Computed values

formula; space group; case; theory; length of the most stretched Ti–Al bond at 0% shear strain [angstrom]; length of the most stretched Ti–Al bond at 1.4% shear strain [angstrom]; length of the most stretched Ti–Al bond at 3.5% shear strain [angstrom]; length of the most stretched Ti–Al bond at 7% shear strain [angstrom]; length of the most stretched Ti–Al bond at 10.5% shear strain [angstrom]; length of the most stretched Ti–Al bond at 12.2% shear strain [angstrom]
Ti₂AlC; P6₃/mmc, No. 194; MAX-phase structure, in shear on (0001) along [2-1-10], other stresses relaxed; r2SCAN meta-GGA; 2.885; 2.908; 2.948; 3.025; 3.117; 3.169